Computed values

crystal & system & theory & remark & result \\
\hline
ZnO (0001) facet (wurtzite, fluorinated, bridging F density 5.6 nm⁻²) after an areal HF uptake of 1.8 nm⁻² & reaction HF(g) → HF(surface, split or whole), in-plane supercell area: 1.08 nm2 & rev-vdW-DF2//r2SCAN+rVV10 & not checked against measurements; a rebuilt layer, which a real surface needn't reach; the polar slab has an unscreened field & mean reaction energy between zero coverage and this coverage -1.40 eV; mean reaction energy between 0.9 nm⁻² and this coverage -1.30 eV \\
silanol-terminated alpha-quartz SiO$_{2}$ (0001) surface (9.7 geminal OH/nm²) after a HCl uptake of 4.2 molecules/nm² & reaction HCl(g) → HCl(surface, split or whole), in-plane supercell area: 1.44 nm2 & rev-vdW-DF2//r2SCAN+rVV10 & not checked against measurements & mean reaction energy between zero coverage and this coverage -0.33 eV; mean reaction energy between 2.8 nm⁻² and this coverage -0.39 eV \\
pristine monoclinic ZrO$_{2}$($\bar{1}$11) slab after swapping 6.8 O atoms per nm² for 2 F atoms each & reaction O(surface) + F2(g) → 2 F(surface) + 1/2 O2(g), in-plane supercell area: 1.33 nm2 & HSE06//r2SCAN+rVV10 & not checked against measurements & mean reaction energy between zero coverage and this coverage -4.83 eV \\
hydroxylated α-Al$_{2}$O$_{3}$(0001) at 15.3 bridging OH per 100 Å² after adsorbing 5.8 HF per 100 Å² & reaction HF(g) → HF(surface, split or whole), in-plane supercell area: 1.37 nm2 & HSE06//r2SCAN+rVV10 & not checked against measurements; a rebuilt layer, which a real surface needn't reach & mean reaction energy between zero coverage and this coverage -1.16 eV; mean reaction energy between 4.4 nm⁻² and this coverage -1.07 eV \\
bare Mo(110) following hydrogen adsorption, 7.2 × 10¹⁴ cm⁻² H added & reaction 1/2 H2(g) → H(surface), in-plane supercell area: 0.84 nm2 & rev-vdW-DF2//r2SCAN+rVV10 & r2SCAN+rVV10 missed its lab check & mean reaction energy between zero coverage and this coverage -0.73 eV; mean reaction energy between 4.8 nm⁻² and this coverage -0.76 eV \\
chlorine-modified β-Si$_{3}$N$_{4}$(10$\bar{1}$0), obtained from the clean surface by replacing 4.5 N/nm² with 3 Cl apiece & reaction N(surface) + 3/2 Cl2(g) → 3 Cl(surface) + 1/2 N2(g), in-plane supercell area: 1.32 nm2 & r2SCAN+rVV10 & not checked against measurements; a rebuilt layer, which a real surface needn't reach & mean reaction energy between zero coverage and this coverage -5.98 eV \\
bare Al(111) following hydrogen adsorption, 21.8 × 10¹⁴ cm⁻² H added & reaction 1/2 H2(g) → H(surface), in-plane supercell area: 0.83 nm2 & r2SCAN+rVV10 & this method missed its lab check; a rebuilt layer, which a real surface needn't reach & mean reaction energy between zero coverage and this coverage 0.05 eV; mean reaction energy between 14.5 nm⁻² and this coverage 0.01 eV \\
bare Ru(0001) following sulfur adsorption, 11.9 × 10¹⁴ cm⁻² S added & reaction H2S(g) → S(surface) + H2(g), in-plane supercell area: 0.76 nm2 & rev-vdW-DF2//r2SCAN+rVV10 & r2SCAN+rVV10 missed its lab check; a rebuilt layer, which a real surface needn't reach & mean reaction energy between zero coverage and this coverage -1.55 eV \\
bare Ir(111) following hydrogen adsorption, 7.9 × 10¹⁴ cm⁻² H added & reaction 1/2 H2(g) → H(surface), in-plane supercell area: 0.76 nm2 & r2SCAN+rVV10 & this method missed its lab check & mean reaction energy between zero coverage and this coverage -0.57 eV; mean reaction energy between 5.2 nm⁻² and this coverage -0.49 eV \\
amorphous HfO$_{2}$ with an initial OH density of 6.7 × 10¹⁴ cm⁻², after adsorbing 0.8 × 10¹⁴ HCl cm⁻² & reaction HCl(g) → HCl(surface, split or whole), in-plane supercell area: 1.20 nm2 & r2SCAN+rVV10 & not checked against measurements; a rebuilt layer, which a real surface needn't reach; one patch of a glass that a learned potential made & mean reaction energy between zero coverage and this coverage -1.89 eV \\
InP(110) + 2.7 H/nm² (adsorbed on the bare surface) & reaction H(g) → H(surface), in-plane supercell area: 1.47 nm2 & HSE06//r2SCAN+rVV10 & r2SCAN+rVV10 missed its lab check on metals & mean reaction energy between zero coverage and this coverage -2.43 eV \\
TiO$_{2}$(110) (rutile, initially clean) + 5.2 HF(ads) per nm² & reaction HF(g) → HF(surface, split or whole), in-plane supercell area: 1.15 nm2 & rev-vdW-DF2//r2SCAN+rVV10 & not checked against measurements; a rebuilt layer, which a real surface needn't reach; sensitive to the slab's thickness & mean reaction energy between zero coverage and this coverage -1.32 eV; mean reaction energy between 3.5 nm⁻² and this coverage -1.15 eV \\
GaN(0001) (initially 0.75 ML NH$_{2}$ + 0.25 ML NH$_{3}$ filling the Ga top sites) with 2.9 F atoms per nm² in place of NH$_{2}$ & reaction NH2(surface) + 1/2 F2(g) → F(surface) + 1/2 N2(g) + H2(g), in-plane supercell area: 1.05 nm2 & RPBE//r2SCAN+rVV10 & not checked against measurements; the polar slab has an unscreened field & mean reaction energy between zero coverage and this coverage -3.27 eV \\
Si$_{0.5}$Ge$_{0.5}$(100)-(2×1) precovered with 1 ML Cl (one per dimer atom), after adsorptive uptake of 13.1 O/nm² & reaction H2O(g) → O(surface) + H2(g), in-plane supercell area: 1.23 nm2 & HSE06//r2SCAN+rVV10 & r2SCAN+rVV10 missed its lab check on metals; a rebuilt layer, which a real surface needn't reach; one random arrangement of the alloy & mean reaction energy between zero coverage and this coverage -1.07 eV \\
initially clean (10$\bar{1}$0) surface of AlN after 3.2 N per nm² have each been replaced by 3 F & reaction N(surface) + 3/2 F2(g) → 3 F(surface) + 1/2 N2(g), in-plane supercell area: 0.93 nm2 & r2SCAN+rVV10 & not checked against measurements & mean reaction energy between zero coverage and this coverage -13.65 eV \\
bare Cu(100) following hydrogen adsorption, 11.8 × 10¹⁴ cm⁻² H added & reaction 1/2 H2(g) → H(surface), in-plane supercell area: 1.01 nm2 & r2SCAN+rVV10 & this method missed its lab check & mean reaction energy between zero coverage and this coverage -0.24 eV; mean reaction energy between 7.9 nm⁻² and this coverage -0.20 eV \\
initially bare bixbyite In2O3(111), after adsorbing 20.3 H per nm² & reaction H(g) → H(surface), 1.78 nm² cell & rev-vdW-DF2//r2SCAN+rVV10 & not checked against measurements; a rebuilt layer, which a real surface needn't reach; electrons probably enter the slab's conduction band, so it's sensitive to the cell and method & mean reaction energy between zero coverage and this coverage -2.48 eV \\
bare 2×2-reconstructed Si(111) containing adatoms and rest atoms, following hydrogen adsorption to 7.8 × 10¹⁴ cm⁻² & reaction 1/2 H2(g) → H(surface), in-plane supercell area: 1.53 nm2 & RPBE//r2SCAN+rVV10 & r2SCAN+rVV10 missed its lab check on metals; a rebuilt layer, which a real surface needn't reach & mean reaction energy between zero coverage and this coverage -0.76 eV; mean reaction energy between 5.2 nm⁻² and this coverage -0.73 eV \\
bare Ni(100) following hydrogen adsorption, 1.0 × 10¹⁴ cm⁻² H added & reaction H(g) → H(surface), in-plane supercell area: 0.96 nm2 & r2SCAN+rVV10 & this method missed its lab check & mean reaction energy between zero coverage and this coverage -2.95 eV \\
4H-SiC(0001), with one H on each top Si atom, after adsorbing 2.0 H per nm² & reaction 1/2 H2(g) → H(surface), 0.98 nm² cell & RPBE//r2SCAN+rVV10 & r2SCAN+rVV10 missed its lab check on metals; a rebuilt layer, which a real surface needn't reach; on the hexagonally stacked one of this polytype's two terraces & mean reaction energy between zero coverage and this coverage 0.71 eV \\
rearranged OH-terminated amorphous Ta$_{2}$O$_{5}$ after adsorption of 0.8 HF/nm² & reaction HF(g) → HF(surface, split or whole), in-plane supercell area: 1.27 nm2 & r2SCAN+rVV10 & not checked against measurements; one patch of a glass that a learned potential made & mean reaction energy between zero coverage and this coverage -1.37 eV \\
surface obtained from bare amorphous InGaZnO$_{4}$ by removing 3.4 O per nm² and filling the vacated sites with S & reaction O(surface) + 1/2 S2(g) → S(surface) + 1/2 O2(g), in-plane supercell area: 1.16 nm2 & rev-vdW-DF2//r2SCAN+rVV10 & not checked against measurements; one patch of a glass that a learned potential made & mean reaction energy between zero coverage and this coverage 0.49 eV \\
bare Pt(111) following bromine adsorption, 15.0 × 10¹⁴ cm⁻² Br added & reaction Br(g) → Br(surface), in-plane supercell area: 0.80 nm2 & r2SCAN+rVV10 & this method missed its lab check; a rebuilt layer, which a real surface needn't reach; r2SCAN+rVV10's magnetism here may be an artefact & mean reaction energy between zero coverage and this coverage -2.24 eV \\
bare Ag(100) following bromine adsorption, 9.0 × 10¹⁴ cm⁻² Br added & reaction 1/2 Br2(g) → Br(surface), in-plane supercell area: 1.33 nm2 & r2SCAN+rVV10 & this method missed its lab check; a rebuilt layer, which a real surface needn't reach & mean reaction energy between zero coverage and this coverage -1.59 eV; mean reaction energy between 6.0 nm⁻² and this coverage -0.68 eV \\
bare W(110) following oxygen adsorption, 10.6 × 10¹⁴ cm⁻² O added & reaction H2O(g) → O(surface) + H2(g), in-plane supercell area: 0.85 nm2 & rev-vdW-DF2//r2SCAN+rVV10 & r2SCAN+rVV10 missed its lab check & mean reaction energy between zero coverage and this coverage -1.79 eV \\
MoS$_{2}$ monolayer with an F adatom density of 1.4 nm⁻² & reaction F(g) → F(surface), in-plane supercell area: 1.40 nm2 & r2SCAN+rVV10 & not checked against measurements & mean reaction energy between zero coverage and this coverage -1.80 eV \\
germanium (100) surface, initially bare with p(2×2) buckled dimers, with 3.1 × 10¹⁴ N atoms/cm² adsorbed & reaction N(g) → N(surface), in-plane supercell area: 1.28 nm2 & RPBE//r2SCAN+rVV10 & r2SCAN+rVV10 missed its lab check on metals; a rebuilt layer, which a real surface needn't reach & mean reaction energy between zero coverage and this coverage -4.58 eV \\
Cl-substituted hydroxylated hexagonal La$_{2}$O$_{3}$(0001) (rearranged OH termination, 0.8 OH replaced per nm²) & reaction OH(surface) + 1/2 Cl2(g) → Cl(surface) + 1/2 O2(g) + 1/2 H2(g), in-plane supercell area: 1.20 nm2 & RPBE//r2SCAN+rVV10 & not checked against measurements & mean reaction energy between zero coverage and this coverage 0.42 eV \\